First-principles data

We ran HSE06 on r2SCAN geometries on an O atom (bonded to 2 In and 1 Ga; 2.87 Å from the defect) at interstitial H (charge +1; as a hydroxyl; nearest metals Ga at 2.5 Å, In at 2.7 Å, Ga at 2.9 Å, In at 3.1 Å and Zn at 3.1 Å) in a-InGaZnO<sub>4</sub> model prepared by cooling at 3 K/ps (remark: such values missed their lab check; a learned potential made the glass) and found that its ¹⁷O C_Q is 5.45 MHz.
We ran LAK on r2SCAN geometries on an O atom (bonded to 3 Ga; 3.73 Å from the defect) at an O vacancy holding one H (charge +1; as H on metal; the missing O was bonded to 1 In and 2 Ga; nearest metals Ga at 1.9 Å, Ga at 2.1 Å, In at 2.2 Å, Ga at 3.6 Å and Ga at 3.6 Å) in amorphous ternary oxide containing indium and gallium in a mole ratio of 1 to 5 (remark: such values missed their lab check; a learned potential made the glass) and found that its ¹⁷O C_Q is 4.99 MHz.
When an O atom (neighbours Ga at 1.91 Å (which has 4 O), Ga at 1.93 Å (5 O), In at 2.05 Å (5 O); 1.44 Å from the defect) at an O vacancy (charge +2; the missing O was bonded to 1 In and 2 Ga; nearest metals Ga at 1.7 Å, Ga at 2.0 Å, In at 2.5 Å, Ga at 3.0 Å and Ga at 3.0 Å) in amorphous ternary oxide containing indium and gallium in a mole ratio of 1 to 2 is calculated with LAK on r2SCAN geometries (remark: such values missed their lab check; a learned potential made the glass), the ¹⁷O C_Q is 5.66 MHz and the electric-field-gradient (EFG) asymmetry η is 0.65.
When an O atom (bonded to 1 In and 2 Ga; 3.57 Å from the defect) at interstitial H (charge +1; as a hydroxyl; nearest metals In at 2.3 Å, In at 2.6 Å, In at 2.7 Å, In at 2.7 Å and Ga at 3.0 Å) in amorphous In-Ga oxide (In:Ga = 2:1) is calculated with r²SCAN (remark: such values missed their lab check; a learned potential made the glass), the ¹⁷O C_Q is 4.75 MHz and the electric-field-gradient (EFG) asymmetry η is 0.79.
We ran HSE06 on r2SCAN geometries on an O atom (bonded to 2 Ga and 1 Zn; 2.68 Å from the defect) at interstitial H (charge -1; as H on metal; nearest metals Ga at 1.6 Å, Zn at 2.1 Å, Ga at 2.9 Å, Zn at 3.0 Å and Zn at 3.3 Å) in amorphous ternary oxide containing gallium and zinc in a mole ratio of 1 to 1 (remark: such values missed their lab check; a learned potential made the glass; usually not the lowest form at this charge) and found that its ¹⁷O C_Q is 6.51 MHz.
We ran LAK on r2SCAN geometries on an O atom (bonded to 3 In at 2.05 to 2.09 Å) in amorphous In-Zn oxide (In:Zn = 2:1) (defect-free, quenched sample 5) (remark: such values missed their lab check; a learned potential made the glass) and found that its ¹⁷O C_Q is 4.80 MHz.
We ran r2SCAN with semicore states on an O atom (bonded to 2 In, 1 Ga and 1 Zn at 1.85 to 2.33 Å) in amorphous In-Ga-Zn-O (In:Ga:Zn = 1:2:1) (defect-free, quenched sample 8) (remark: such values missed their lab check; a learned potential made the glass; the sign means little, as η is near 1) and found that its ¹⁷O C_Q is -2.05 MHz.
We ran r2SCAN with semicore states on an O atom (bonded to 1 In and 2 Zn at 1.89 to 2.04 Å) in amorphous In-Ga-Zn-O (In:Ga:Zn = 1:3:2) (defect-free, quenched sample 8) (remark: such values missed their lab check; a learned potential made the glass) and found that its ¹⁷O C_Q is 5.56 MHz.
We ran r²SCAN on an O atom (bonded to 4 Zn; 3.07 Å from the defect) at interstitial H (charge -1; as H on metal; nearest metals Zn at 1.7 Å, Zn at 1.8 Å, Zn at 2.8 Å, Zn at 3.3 Å and Zn at 3.4 Å) in amorphous Ga-Zn oxide (Ga:Zn = 1:5) (remark: such values missed their lab check; a learned potential made the glass; usually not the lowest form at this charge) and found that its ¹⁷O C_Q is 2.39 MHz and its electric-field-gradient (EFG) asymmetry η is 0.41.
We ran r²SCAN on an O atom (bonded to 1 In and 3 Zn; to 2 In and 2 Zn without the defect; 3.69 Å from the defect) at interstitial H (charge -1; as a hydroxyl; nearest metals Zn at 2.7 Å, In at 2.7 Å, Zn at 2.8 Å, Zn at 3.1 Å and Zn at 3.1 Å) in amorphous ternary oxide containing indium and zinc in a mole ratio of 1 to 2 (remark: such values missed their lab check; a learned potential made the glass; it may ionize in a larger cell; metals trap two of the electrons, and in HSE06 such forms are almost never as stable as charge +1; includes a lasting rearrangement of the glass) and found that its ¹⁷O C_Q is -2.40 MHz and its electric-field-gradient (EFG) asymmetry η is 0.72.
We ran LAK on r2SCAN geometries on an O atom (bonded to 2 In and 1 Ga; 2.21 Å from the defect) at interstitial H (charge +1; as a hydroxyl; nearest metals Ga at 2.5 Å, In at 2.6 Å, In at 2.8 Å, In at 2.8 Å and In at 3.1 Å) in amorphous In-Ga-Zn-O (In:Ga:Zn = 2:3:1) (remark: such values missed their lab check; a learned potential made the glass) and found that its ¹⁷O C_Q is 3.09 MHz.
When an O atom (bonded to 4 In; 3.32 Å from the defect) at an O vacancy holding one H (charge +1; as H on metal; the missing O was bonded to 3 In; nearest metals In at 2.0 Å, In at 2.0 Å, In at 2.2 Å, Zn at 3.3 Å and In at 3.6 Å) in amorphous ternary oxide containing indium and zinc in a mole ratio of 5 to 1 is calculated with LAK on r2SCAN geometries (remark: such values missed their lab check; a learned potential made the glass), the ¹⁷O C_Q is 2.95 MHz.
We ran r²SCAN on an O atom (bonded to 2 In and 2 Ga; 3.63 Å from the defect) at interstitial H (charge -1; as a hydroxyl; nearest metals Ga at 2.4 Å, Ga at 2.5 Å, Zn at 2.5 Å, In at 2.7 Å and In at 2.7 Å) in amorphous In-Ga-Zn-O (In:Ga:Zn = 3:2:1) (remark: such values missed their lab check; a learned potential made the glass; it may ionize in a larger cell; metals trap two of the electrons, and in HSE06 such forms are almost never as stable as charge +1) and found that its ¹⁷O C_Q is -2.30 MHz and its electric-field-gradient (EFG) asymmetry η is 0.29.
We ran LAK on r2SCAN geometries on an O atom (bonded to 1 In, 1 Ga and 1 Zn; 3.75 Å from the defect) at interstitial H (charge -1; as a hydroxyl; nearest metals Zn at 2.5 Å, Zn at 2.6 Å, In at 2.7 Å, In at 2.8 Å and In at 3.1 Å) in amorphous In-Ga-Zn-O (In:Ga:Zn = 1:3:6) (remark: such values missed their lab check; a learned potential made the glass; metals trap two of the electrons, and in HSE06 such forms are almost never as stable as charge +1) and found that its ¹⁷O C_Q is 4.68 MHz.
We ran HSE06 on r2SCAN geometries on an O atom (bonded to 3 Ga; 2.73 Å from the defect) at an O vacancy (charge +2; the missing O was bonded to 3 Ga; nearest metals Ga at 1.8 Å, Ga at 1.9 Å, Ga at 2.6 Å, Ga at 3.2 Å and Ga at 3.3 Å) in amorphous ternary oxide containing gallium and zinc in a mole ratio of 5 to 1 (remark: such values missed their lab check; a learned potential made the glass; includes a lasting rearrangement of the glass) and found that its ¹⁷O C_Q is 5.75 MHz.
When an O atom (bonded to 4 In at 2.16 to 2.34 Å) in amorphous-phase In<sub>2</sub>O<sub>3</sub> (defect-free, quenched sample 7) is calculated with r2SCAN with semicore states (remark: such values missed their lab check; a learned potential made the glass), the ¹⁷O C_Q is 3.72 MHz.
When an O atom (bonded to 1 Ga and 2 Zn; to 2 Ga and 2 Zn without the defect; 3.06 Å from the defect) at an O vacancy (charge +2; the missing O was bonded to 1 In, 2 Ga and 1 Zn; nearest metals In at 2.4 Å, Ga at 2.5 Å, Zn at 2.7 Å, Ga at 2.8 Å and Zn at 3.2 Å) in amorphous In-Ga-Zn-O (In:Ga:Zn = 1:4:1) is calculated with LAK on r2SCAN geometries (remark: such values missed their lab check; a learned potential made the glass; includes a lasting rearrangement of the glass), the ¹⁷O C_Q is 3.37 MHz.
When an O atom (bonded to 4 Zn; 3.82 Å from the defect) at interstitial H (charge +1; as a hydroxyl; nearest metals In at 2.5 Å, In at 2.7 Å, In at 2.8 Å, Zn at 2.9 Å and Zn at 3.1 Å) in amorphous In-Ga-Zn oxide (In:Ga:Zn = 2:1:3) is calculated with LAK on r2SCAN geometries (remark: such values missed their lab check; a learned potential made the glass), the ¹⁷O C_Q is 2.34 MHz.
When an O atom (bonded to 2 In, 1 Ga and 1 Zn at 1.86 to 2.29 Å) in amorphous In-Ga-Zn oxide (In:Ga:Zn = 5:1:3) (defect-free, quenched sample 6) is calculated with r2SCAN with semicore states (remark: such values missed their lab check; a learned potential made the glass; the sign means little, as η is near 1), the ¹⁷O C_Q is -2.73 MHz.
When an O atom (bonded to 1 Ga and 3 Zn; 2.87 Å from the defect) at an O vacancy holding two H (charge 0; as two H on metals; the missing O was bonded to 1 Ga and 3 Zn; nearest metals Ga at 1.8 Å, Zn at 2.1 Å, Zn at 2.2 Å, Zn at 3.1 Å and Zn at 3.2 Å) in amorphous ternary oxide containing gallium and zinc in a mole ratio of 1 to 2 is calculated with LAK on r2SCAN geometries (remark: such values missed their lab check; a learned potential made the glass; includes a lasting rearrangement of the glass), the ¹⁷O C_Q is -2.87 MHz.
When an O atom (bonded to 2 Ga and 1 Zn; 3.26 Å from the defect) at an O vacancy with one H 3.4 Å away (charge +1; as H on metal; the missing O was bonded to 2 Ga and 1 Zn; the metals nearest to the vacant site are Ga at 1.7 Å, Ga at 2.0 Å, Zn at 2.1 Å, Ga at 3.3 Å and Zn at 3.4 Å) in amorphous ternary oxide containing gallium and zinc in a mole ratio of 2 to 1 is calculated with HSE06 on r2SCAN geometries (remark: such values missed their lab check; a learned potential made the glass), the ¹⁷O C_Q is 6.17 MHz.
We ran r²SCAN on an O atom (bonded to 1 In, 1 Ga and 2 Zn; 3.21 Å from the defect) at an O vacancy holding one H (charge +1; as H on metal; the missing O was bonded to 2 In and 1 Ga; nearest metals In at 2.0 Å, Ga at 2.0 Å, In at 2.1 Å, Ga at 3.2 Å and Zn at 3.6 Å) in amorphous In-Ga-Zn-O (In:Ga:Zn = 2:1:2) (remark: such values missed their lab check; a learned potential made the glass; includes a lasting rearrangement of the glass) and found that its ¹⁷O C_Q is 2.43 MHz and its electric-field-gradient (EFG) asymmetry η is 0.65.
When an O atom (bonded to 2 In and 2 Ga; 3.29 Å from the defect) at an O vacancy with one H 3.2 Å away (charge -1; as H on metal; the missing O was bonded to 3 In and 1 Ga; the metals nearest to the vacant site are Ga at 1.7 Å, In at 1.8 Å, In at 2.5 Å, Ga at 3.6 Å and Ga at 3.7 Å) in amorphous ternary oxide containing indium and gallium in a mole ratio of 1 to 1 is calculated with LAK on r2SCAN geometries (remark: such values missed their lab check; a learned potential made the glass; metals trap two of the electrons, and in HSE06 such forms are almost never as stable as charge +1), the ¹⁷O C_Q is 2.30 MHz.
We ran r²SCAN on an O atom (bonded to 1 In, 1 Ga and 1 Zn; 3.25 Å from the defect) at an O vacancy holding two H (charge +2; as one H on metal and a hydroxyl; the missing O was bonded to 1 In, 1 Ga and 2 Zn; nearest metals Zn at 2.0 Å, Zn at 2.0 Å, In at 2.2 Å, Ga at 2.4 Å and Zn at 3.4 Å) in amorphous In-Ga-Zn-O (In:Ga:Zn = 1:1:2) (remark: such values missed their lab check; a learned potential made the glass) and found that its ¹⁷O C_Q is 4.46 MHz and its electric-field-gradient (EFG) asymmetry η is 0.63.